Task: estimate the r2SCAN+rVV10 result for the reaction Ga* + 3 F* + 3 SiCl4(g) → Ga vacancy + GaCl3(g) + 3 SiFCl3(g) at a top Ga atom (originally bonded to 5 F) on GaF3(01-12) at its fivefold site (2.01 nm² cell) (remark: this method missed its lab check on which materials etch).
Answer: overall reaction energy per atom removed 1.98 eV

Task: estimate the PBEsol ΔSCF on r2SCAN+rVV10 geometries result for a Si atom (bonded to 2 H and 2 Cl, and to O of the surface) of intact adsorbed SiH2Cl2 on amorphous InGaZnO₄ with 6.9 OH groups/nm² (surface coverage 0.86 nm⁻²) (remark: not checked against measurements; one small patch, and a learned potential made the glass; the surface is metastable, as it has a lower form; at best metastable, as a reacted form is lower).
Answer: Si 2p3/2 core-level shift relative to Si bonded to 2 H and 2 Cl in gas-phase SiH₂Cl₂ -1.86 eV

Q: What does PBEsol on r2SCAN+rVV10 geometries give for TiO₂ (rutile phase, 8-f.u. supercell, 1 Ti replaced with Ge) ((110) film coherently strained to RuO₂, space group Cm, axes of the ideal rutile cell with a ≤ b) (remark: not checked against measurements; for one orientation of the dopants)?
A: The mean Born dynamical charge of titanium in the a direction is 6.16 e, the mean Ti BEC along b is 6.16 e, the Born effective charge along c averaged over all Ti ions is 7.06 e, the mean Born dynamical charge of germanium in the a direction is 5.01 e, the mean Ge BEC along b is 5.01 e and the Born effective charge along c averaged over all Ge ions is 5.41 e.

Task: estimate the r2SCAN+rVV10 result for a t-HfO₂ (110) slab in vacuum (P42/nmc, 5 cation layers) (hkl relative to a 3.6 Å × 3.6 Å × 5.2 Å cell, unpassivated, symmetry enforced) (remark: not checked against measurements; keeps its phase only while its symmetry is held).
Answer: effective coordination number in cation layer 1 from the surface, averaged over both faces 5.0, effective coordination number in cation layer 2 from the surface, averaged over both faces 6.4 and effective coordination number in cation layer 3 from the surface, averaged over both faces 6.3

Task: estimate the binary-encounter-Bethe (BEB) theory on Hartree-Fock orbitals with an ωB97M-V threshold result for gaseous Nb(NEt2) (name: (diethylamido)niobium) (remark: not checked against measurements; Hartree-Fock's electronic state may differ from DFT's).
Answer: total electron impact ionisation cross-section at 50 eV 18.6 Å², total electron impact ionisation cross-section at 70 eV 19.3 Å², total electron impact ionisation cross-section at 100 eV 18.5 Å², total electron impact ionisation cross-section at 200 eV 14.5 Å², total electron impact ionisation cross-section at 500 eV 8.40 Å² and total electron impact ionisation cross-section at 1000 eV 5.07 Å²

Q: What does PBE0-D3(BJ) give for the gas-phase reaction GeMe3(dmae) → GeMe3 + dmae (dmae: 2-dimethylaminoethoxo) (remark: not checked against measurements)?
A: The bond dissociation enthalpy at 298 K is 360.4 kJ mol⁻¹ and the reaction entropy change at 298 K, 1 bar is 196 J/(mol K).

Task: estimate the r2SCAN on HSE06 geometries result for the F–vacancy complex (Fᵢ–Va_Ge) in zincblende SiGe in F-43m (an ordered alloy, charge -2, spin 1/2, about Cs symmetry, nucleus: Si with 1 F at 1.62 Å and 3 Si at 2.33 to 2.34 Å, part of the defect, 4.12 Å from the atom with the most spin).
Answer: spin density integrated over the atom's Voronoi cell 0.002 electrons

Q: What does B3LYP-D4/C-PCM give for the third intermediate in the aqueous cleavage of the Si-O bond of SiF3-OH by H3PO4 (3 further explicit waters, etchant at 1 mol/L, associative path; at this point: adduct)?
A: The length of the Si–O bond to the leaving group is 1.838 Å.

Task: estimate the ωB97M-V//ωB97X-D3(BJ) result for gaseous HfI3 (name: hafnium triiodide) (remark: not checked against measurements).
Answer: first vertical ionization energy 7.49 eV and IE_ad 7.39 eV

Q: What does PBEsol on r2SCAN geometries give for interstitial Al in NbN in P-6m2 (remark: not checked against measurements)?
A: The E_sol(Al) vs. bulk Al is 7.83 eV.

Q: What does rev-vdW-DF2 give for Ti(HI)NI3 adsorbed on N/Ti-terminated TiN(100)?
A: The titanium–nitrogen bond length in the adsorbate is 1.75 Å.

Task: estimate the r2SCAN+rVV10 result for SiH₃(NiPr₂) on amorphous Si₃N₄ (4.3 NH₂ and 4.3 NH per nm²) (0.86 intact molecules per nm²) (remark: not checked against measurements; one small patch, and a learned potential made the glass; the surface is metastable, as it has a lower form).
Answer: ΔE_ads (negative means binding) -0.68 eV

Q: What does B2GP-PLYP-D3(BJ)//ωB97X-D3(BJ) give for the gas-phase dissociative electron attachment e⁻ + CuCp(C2H4) → CuCp⁻ + C2H4 (remark: not checked against measurements; a structure keeps a stray imaginary mode)?
A: The thermodynamic energy threshold E_thr at 0 K is 1.10 eV.

Task: estimate the HSE06+D3(BJ)//r2SCAN+rVV10 result for a single titanium adatom on the hydrogen-terminated (111) surface of silicon (one hydrogen atom per top-layer atom) (with any surface reaction taken into account) (remark: the same calculation in r2SCAN+rVV10 missed its lab check; it reacts with the surface, and a lower structure may well be missing; the program warned about an electronic state).
Answer: energy required to remove the adatom from the surface to vacuum as a free atom 2.36 eV

Q: What does HSE06 ΔSCF on r2SCAN geometries give for a random atom in non-crystalline In-Ga oxide of metal composition In:Ga = 1:1 (no defects) (remark: not checked against measurements; a learned potential made the glass)?
A: The ΔEB(Ga 2p) relative to the Ga average in the defect-free film (mean of 8 sites) is 0.05 eV, the Ga 2p core-level binding energy shift relative to the Ga average in the defect-free film (minimum over 8 sites) is -0.33 eV, the Ga 2p core-level binding energy shift relative to the Ga average in the defect-free film (maximum over 8 sites) is 0.30 eV, the dispersion (1 s.d.) of gallium 2p core-level shifts among 8 sites is 0.22 eV, the ΔEB(Ga 2p) relative to the Ga average in the defect-free film (mean of the 5 sites coordinated to 4 O) is 0.18 eV and the ΔEB(Ga 2p) relative to the Ga average in the defect-free film (mean of the 3 sites coordinated to 5 O) is -0.17 eV.

Q: What does PBE0-D3(BJ)//ωB97X-D3(BJ) give for the gas-phase dissociative electron attachment e⁻ + CFBrI2 → CFBrI + I⁻ (remark: not checked against measurements)?
A: The thermodynamic energy threshold E_thr at 0 K is -1.21 eV.

Q: What does ωB97M-V//ωB97X-D3(BJ) give for removal of one neutral chlorine atom from gaseous SeO₂Cl⁻ to leave SeO₂⁻ (remark: not checked against measurements)?
A: The dissociation energy at 0 K is 3.19 eV.

Q: What does r2SCAN give for an O atom (neighbours In at 2.15 Å (which has 5 O), In at 2.16 Å (6 O), In at 2.19 Å (4 O), In at 2.34 Å (6 O); 3.18 Å from the defect) at an O vacancy (charge +1; the missing O was bonded to 4 In; nearest metals In at 2.2 Å, In at 2.2 Å, In at 2.3 Å, In at 2.3 Å and In at 3.4 Å) in non-crystalline In–Ga–Zn oxide with [In]:[Ga]:[Zn] = 10:1:1 (remark: not checked against measurements; a learned potential made the glass; it may ionize in a larger cell; this form is never the stable one in HSE06)?
A: The ¹⁷O isotropic hyperfine coupling constant is -44.8 MHz, the ¹⁷O HFC tensor principal value of least magnitude is -37.2 MHz, the intermediate-magnitude principal value of the ¹⁷O hyperfine tensor is -37.6 MHz and the principal ¹⁷O hyperfine coupling constant of largest magnitude is -59.7 MHz.

Task: estimate the harmonic transition-state theory on r2SCAN+rVV10//rev-vdW-DF2 result for the reaction Ru(cyclo[C(C(CH3)2)CHCHC(CH3)CHCH])(chd)* → Ru(chd)* + cyclo[C(C(CH3)2)CHCHC(CH3)CHCH]* on Ru(10-11) (chd: 1,3-cyclohexadiene) (remark: the same calculation in rev-vdW-DF2 missed its lab check on barriers; close to its periodic image, so may depend on the cell's size).
Answer: log10 of the forward rate constant in s⁻¹ at 200 °C 3.4, log10 of the forward rate constant in s⁻¹ at 300 °C 5.2, log10 of the forward rate constant in s⁻¹ at 400 °C 6.5 and log10 of the site-normalized backward rate constant in s⁻¹ at unit coverages, 300 °C -2.3

Task: estimate the rev-vdW-DF2 result for the elementary step CHNH₂* + * → NH₂* + CH* on Al-terminated RuAl(100) (remark: not checked against measurements).
Answer: reaction energy E_rxn, non-interacting separate adsorbates -0.75 eV

Task: estimate the PBEsol ΔSCF on r2SCAN+rVV10 geometries result for an S atom (bonded to 3 O and C) of intact adsorbed MeSO3H on Mo(110), with half a layer of O in threefold hollows (2×1) (coverage 0.89 per nm²) (remark: its lab check passed, but had no case like this; at best metastable, as a reacted form is lower).
Answer: S 2p3/2 binding energy (referenced to the Fermi level, calibrated to one measured line) 168.22 eV

Q: What does HISS give for an N dangling bond (backed by two Si) with added F near the interface of Si3N4 on Si(001) (0.6 Å into the amorphous Si3N4 from interface 2) (remark: one site in one model; the site was built around H, so may be tight; a lower structure may be missing; not checked against measurements)?
A: The passivation energy E_pass vs. molecular F₂ (EF = Ev + Eg/2 of Si, exothermic if negative) is 0.32 eV and the passivation reaction energy ΔEr (products minus reactants, HF source, 1/2 H₂ by-product, EF at mid-gap of Si) is 3.36 eV.

Q: What does r2SCAN + spin-orbit coupling give for LuTe₃ (lutetium tritelluride) in Cmcm (at the r2SCAN equilibrium geometry, lattice constants ordered a < c < b) (remark: without dispersion, so weakly bound layers or chains may lie too far apart)?
A: The areal ballistic conductance for transport normal to the (001) plane is 0.488 ×10¹⁵ S/m², the areal ballistic conductance for transport normal to the (100) plane is 0.488 ×10¹⁵ S/m², the areal ballistic conductance for transport normal to the (010) plane is 0.0164 ×10¹⁵ S/m², the areal ballistic conductance for transport normal to the (110) plane is 0.482 ×10¹⁵ S/m², the areal ballistic conductance for transport normal to the (101) plane is 0.410 ×10¹⁵ S/m² and the areal ballistic conductance for transport normal to the (011) plane is 0.481 ×10¹⁵ S/m².

Task: estimate the r2SCAN on PBEsol geometries result for vacancies created by randomly removing Ta atoms in Ta₂N (ditantalum nitride) in P-3m1 (c = 6.1/100 per lattice site, or 9% relative to Ta sites only).
Answer: Fermi-level DOS per atom 0.36 states/(eV atom)